Crystal	System	Functional	Remark	Shortest adsorbate–surface Cl–Rh distance [angstrom]
HCl adsorbed on bare Rh(111)	coverage 1.01 per nm², intact	rev-vdW-DF2	at best metastable, as a reacted form is lower in r2SCAN+rVV10	2.55